Calculated properties

We ran DFT-r2SCAN on Hf4CuSi (P4/mcc) and found that its Bader partial charge averaged over Hf sites is 0.78 e, its Bader partial charge averaged over Cu sites is -1.42 e and its Bader partial charge averaged over Si sites is -1.69 e.

When IrSc<sub>2</sub>Zr (Cmcm) is calculated with DFT-r2SCAN, the Bader partial charge averaged over Sc sites is 1.35 e, the Bader partial charge averaged over Zr sites is 0.22 e and the Bader partial charge averaged over Ir sites is -2.92 e.